Relaxed structures from a DFT study of interstitial H near the interface of pseudomorphic Al0.25Ga0.75As on GaAs(001)

They can include metastable forms and reference structures, such as a clean host or a free molecule. Learned potentials proposed many of the starting structures, and made any amorphous part.

A periodic cell (Al24As192Ga168H, charge -1), relaxed in HSE06:
385
Lattice="11.3359 11.3359 0 -11.3359 11.3359 0 0 0 34.0223" pbc="T T T"
As 1.416 1.418 0.694
As -1.415 4.254 0.693
As 4.253 4.254 0.693
As -4.251 7.086 0.694
As 1.416 7.086 0.693
As 7.084 7.086 0.694
As -7.083 9.922 0.694
As -1.415 9.922 0.693
As 4.253 9.923 0.693
As 9.921 9.923 0.695
As -4.252 12.753 0.694
As 1.417 12.754 0.694
As 7.085 12.754 0.695
As -1.414 15.591 0.693
As 4.254 15.59 0.696
As 1.417 18.422 0.698
Ga 0 2.836 2.113
Ga -2.834 5.669 2.113
Ga 2.833 5.669 2.112
Ga -5.668 8.503 2.113
Ga 0 8.503 2.112
Ga 5.668 8.504 2.112
Ga -8.502 11.337 2.113
Ga -2.834 11.337 2.113
Ga 2.834 11.337 2.112
Ga 8.502 11.338 2.114
Ga -5.668 14.171 2.113
Ga 0 14.171 2.112
Ga 5.668 14.171 2.114
Ga -2.834 17.005 2.112
Ga 2.835 17.005 2.115
Ga 0 19.84 2.115
As -1.417 1.418 3.531
As -4.251 4.253 3.531
As 1.416 4.253 3.531
As -7.084 7.085 3.532
As -1.416 7.085 3.531
As 4.251 7.085 3.53
As -9.92 9.921 3.532
As -4.252 9.92 3.531
As 1.416 9.92 3.53
As 7.084 9.921 3.531
As -7.085 12.753 3.531
As -1.417 12.753 3.53
As 4.251 12.753 3.531
As -4.252 15.589 3.53
As 1.416 15.588 3.532
As -1.417 18.421 3.532
Ga -0.001 0.001 4.95
Ga -2.835 2.834 4.949
Ga 2.833 2.834 4.948
Ga -5.668 5.668 4.95
Ga -0.001 5.668 4.95
Ga 5.666 5.668 4.948
Ga -8.503 8.502 4.949
Ga -2.835 8.502 4.948
Ga 2.832 8.502 4.948
Ga 8.5 8.502 4.948
Ga -5.669 11.336 4.949
Ga -0.001 11.335 4.948
Ga 5.667 11.336 4.949
Ga -2.835 14.17 4.947
Ga 2.833 14.169 4.948
Ga -0.001 17.004 4.949
As 1.415 1.418 6.367
As -1.418 4.251 6.367
As 4.249 4.251 6.366
As -4.251 7.085 6.367
As 1.416 7.085 6.366
As 7.083 7.085 6.365
As -7.086 9.919 6.367
As -1.418 9.918 6.366
As 4.249 9.918 6.366
As 9.917 9.919 6.365
As -4.252 12.753 6.366
As 1.416 12.752 6.365
As 7.084 12.753 6.366
As -1.419 15.586 6.366
As 4.25 15.586 6.365
As 1.416 18.421 6.366
Ga -0.002 2.833 7.786
Ga -2.836 5.667 7.786
Ga 2.832 5.667 7.786
Ga -5.67 8.501 7.785
Ga -0.002 8.501 7.786
Ga 5.665 8.501 7.785
Ga -8.504 11.336 7.785
Ga -2.836 11.335 7.784
Ga 2.831 11.334 7.785
Ga 8.499 11.335 7.785
Ga -5.67 14.169 7.784
Ga -0.002 14.167 7.783
Ga 5.666 14.169 7.785
Ga -2.838 17.003 7.783
Ga 2.832 17.002 7.783
Ga -0.003 19.837 7.783
As 1.414 4.25 9.203
As -1.419 7.083 9.203
As 4.248 7.084 9.202
As -4.253 9.917 9.201
As 1.415 9.917 9.202
As 7.082 9.918 9.2
As -7.088 12.753 9.201
As -1.419 12.751 9.201
As 4.249 12.751 9.2
As 9.916 12.752 9.202
As -4.254 15.586 9.201
As 1.416 15.584 9.198
As 7.083 15.585 9.202
As -1.421 18.421 9.198
As 4.249 18.419 9.2
As 1.414 21.254 9.2
Ga 2.831 2.833 10.622
Ga -0.003 5.666 10.624
Ga 5.664 5.666 10.622
Ga -2.837 8.5 10.622
Ga 2.83 8.499 10.623
Ga 8.497 8.5 10.62
Ga -5.671 11.335 10.619
Ga -0.003 11.333 10.622
Ga 5.664 11.333 10.621
Ga 11.332 11.333 10.621
Ga -2.837 14.168 10.619
Ga 2.831 14.166 10.62
Ga 8.499 14.168 10.623
Ga -0.004 17.001 10.613
Ga 5.664 17.001 10.621
Ga 2.831 19.836 10.618
As 1.413 1.414 12.036
As -1.421 4.248 12.039
As 4.247 4.25 12.038
As -4.255 7.082 12.036
As 1.413 7.083 12.04
As 7.081 7.084 12.037
As -7.088 9.917 12.033
As -1.419 9.916 12.038
As 4.247 9.917 12.038
As 9.913 9.916 12.036
As 7.08 12.749 12.036
As -4.254 12.751 12.034
As 1.415 12.75 12.037
As -1.419 15.586 12.032
As 4.247 15.582 12.036
As 1.411 18.416 12.028
Ga -0.003 2.83 13.459
Ga -2.839 5.666 13.459
Ga 2.829 5.665 13.462
Ga -5.672 8.501 13.454
Ga -0.005 8.498 13.462
Ga 5.662 8.497 13.46
Ga -8.504 11.334 13.454
Ga -2.838 11.335 13.455
Ga 2.828 11.331 13.46
Ga 8.495 11.332 13.459
Ga -5.67 14.167 13.455
Ga -0.004 14.169 13.453
Ga 5.663 14.164 13.459
Ga -2.836 17.001 13.453
Ga 2.825 17 13.45
Ga -0.006 19.83 13.45
As 1.413 4.244 14.874
As -1.425 7.082 14.874
As 4.247 7.081 14.876
As -4.254 9.916 14.869
As 1.412 9.916 14.876
As 7.078 9.915 14.875
As 4.246 12.747 14.875
As 9.912 12.749 14.872
As -7.089 12.751 14.869
As -1.42 12.754 14.867
As -4.251 15.585 14.867
As 1.413 15.583 14.871
As 7.08 15.581 14.872
As -1.422 18.418 14.871
As 4.239 18.418 14.861
As 1.413 21.244 14.861
Ga -0.005 5.664 16.294
Ga -2.831 8.512 16.297
Ga 2.818 8.488 16.301
Ga 8.496 8.498 16.296
Ga -5.669 11.336 16.287
Ga -0.014 11.332 16.292
Ga 5.657 11.326 16.3
Ga -8.493 14.174 16.297
Ga -2.838 14.167 16.289
Ga 2.828 14.165 16.296
Ga 8.499 14.169 16.299
Ga -5.673 16.991 16.292
Ga -0.005 17 16.291
Ga 5.653 17.002 16.279
Ga 2.83 19.835 16.289
Ga -0.003 22.658 16.279
As -1.423 4.246 17.715
As 4.242 4.267 17.712
As -4.271 7.084 17.684
As 1.403 7.072 17.71
As 7.077 7.081 17.707
As -7.088 9.917 17.701
As -1.403 9.911 17.712
As 4.239 9.909 17.715
As 9.914 9.918 17.707
As -9.92 12.734 17.684
As 1.411 12.746 17.707
As 7.077 12.746 17.708
As -4.254 12.751 17.705
As -1.421 15.584 17.708
As 4.249 15.583 17.707
As 1.412 18.418 17.706
Ga -0.012 2.786 19.111
Ga -2.883 5.657 19.111
Ga -5.671 8.501 19.121
Ga 5.656 8.488 19.139
Ga -8.504 11.334 19.121
Ga -2.83 11.328 19.111
Ga 2.818 11.325 19.139
Ga 8.493 11.331 19.134
Ga -5.677 14.176 19.111
Ga -0.004 14.164 19.127
Ga 5.662 14.162 19.134
Ga -2.842 17.001 19.127
Ga 2.832 17.001 19.125
Ga -0.004 19.837 19.125
Ga 2.784 5.661 19.174
Ga -0.008 8.454 19.174
As 1.436 4.133 20.517
As -1.536 7.105 20.517
As -4.265 9.932 20.537
As 7.074 9.916 20.547
As -7.073 12.741 20.537
As -1.422 12.747 20.545
As 4.247 12.744 20.547
As -4.259 15.584 20.545
As 1.413 15.585 20.545
As -1.42 18.418 20.545
As 4.25 18.419 20.543
As 1.413 21.255 20.543
As 4.248 7.073 20.556
As 1.404 9.917 20.556
As 9.902 12.745 20.551
As 7.076 15.572 20.551
H 1.296 6.965 20.662
Al 0.319 5.988 21.642
Al 0 0.004 21.957
Ga -2.764 2.905 21.997
Al -5.665 5.669 21.957
Al 5.664 5.667 21.962
Ga -8.501 8.504 21.959
Ga -2.878 8.511 21.969
Ga 2.797 8.466 21.972
Ga 8.497 8.503 21.963
Al -5.669 11.336 21.956
Al -0.003 11.334 21.962
Al 5.684 11.353 21.972
Ga -8.494 14.127 21.969
Ga -2.839 14.167 21.958
Ga 2.833 14.166 21.963
Al -0.002 17.003 21.959
As -1.266 4.403 23.23
As 1.406 1.41 23.391
As 4.242 4.253 23.378
As -4.26 7.075 23.391
As 7.08 7.083 23.381
As -7.083 9.922 23.378
As -1.417 9.911 23.378
As 4.26 9.93 23.361
As 9.919 9.924 23.375
As -4.255 12.75 23.379
As 1.414 12.749 23.381
As 7.114 12.784 23.363
As -1.417 15.588 23.376
As 4.255 15.588 23.375
As 1.414 18.419 23.375
As 1.445 7.114 23.493
Ga -0.035 2.904 24.727
Ga -2.765 5.635 24.727
Ga 2.85 5.665 24.841
Ga -5.67 8.497 24.797
Ga -0.004 8.519 24.841
Ga 5.667 8.521 24.789
Ga -8.508 11.335 24.797
Ga -2.831 11.331 24.791
Ga 2.852 11.336 24.789
Ga 8.506 11.356 24.792
Ga -5.674 14.174 24.791
Ga 0 14.17 24.795
Ga 5.686 14.176 24.792
Ga -2.835 17.006 24.795
Ga 2.836 17.003 24.792
Ga -0.002 19.841 24.792
As -1.399 1.445 26.188
As 1.41 4.242 26.22
As -4.224 4.27 26.188
As -1.427 7.079 26.22
As 4.278 7.093 26.232
As -4.255 9.921 26.216
As 1.424 9.947 26.232
As 7.091 9.931 26.212
As -7.084 12.751 26.216
As -1.416 12.751 26.216
As 4.262 12.76 26.212
As -4.254 15.589 26.216
As 1.415 15.591 26.216
As -1.414 18.42 26.216
As 4.25 18.419 26.219
As 1.413 21.255 26.219
Al -0.001 0.019 27.613
Ga -2.829 2.84 27.612
Ga 2.83 2.833 27.628
Al -5.65 5.668 27.613
Al 0.004 5.673 27.624
Ga -2.836 8.499 27.628
Ga 2.839 8.508 27.629
Ga 8.505 8.511 27.626
Al -5.668 11.337 27.628
Al 5.673 11.343 27.627
Al 0.005 11.35 27.64
Ga -2.834 14.171 27.627
Ga 2.842 14.174 27.626
Al -5.655 17.01 27.64
Al 0.001 17.006 27.63
Ga 2.832 19.837 27.632
As 1.416 1.415 29.049
As -1.413 4.256 29.042
As 4.255 4.255 29.044
As -4.255 7.085 29.049
As 1.419 7.088 29.045
As -7.083 9.922 29.047
As -1.414 9.924 29.044
As 4.259 9.928 29.047
As 9.926 9.933 29.038
As -4.253 12.752 29.047
As 7.09 12.759 29.04
As -1.415 15.591 29.047
As 4.264 15.596 29.038
As 1.414 18.42 29.05
As 1.421 12.764 29.053
As -4.241 18.426 29.053
Ga 0 2.838 30.46
Ga -2.831 5.669 30.46
Ga 2.836 5.671 30.461
Ga -5.669 8.503 30.464
Ga 0.002 8.506 30.461
Ga 5.672 8.508 30.465
Ga -8.502 11.336 30.464
Ga -2.832 11.337 30.463
Ga 2.838 11.341 30.464
Ga 8.505 11.342 30.459
Ga -5.668 14.173 30.463
Ga 0.003 14.177 30.468
Ga 5.673 14.174 30.459
Ga -2.828 17.008 30.468
Ga 2.841 17.005 30.46
Ga 0 19.846 30.46
As -1.413 1.418 31.885
As -4.251 4.256 31.885
As 1.416 4.256 31.883
As -7.082 7.085 31.887
As -1.413 7.085 31.883
As 4.256 7.086 31.884
As -9.92 9.923 31.887
As -4.253 9.923 31.885
As 1.416 9.925 31.884
As 7.087 9.927 31.885
As -7.082 12.752 31.885
As -1.413 12.753 31.885
As 4.258 12.756 31.885
As -4.252 15.592 31.885
As 1.42 15.595 31.887
As -1.41 18.425 31.887
Al 0 0.003 33.3
Ga -2.833 2.836 33.297
Ga 2.834 2.836 33.297
Al -5.666 5.669 33.3
Al 0.001 5.67 33.298
Al 5.669 5.67 33.3
Ga -8.502 8.503 33.3
Ga -2.833 8.503 33.297
Ga 2.835 8.504 33.296
Ga 8.503 8.506 33.298
Al -5.667 11.338 33.3
Al 0.001 11.338 33.3
Al 5.67 11.34 33.3
Ga -2.833 14.172 33.298
Ga 2.837 14.172 33.298
Al 0.004 17.009 33.301
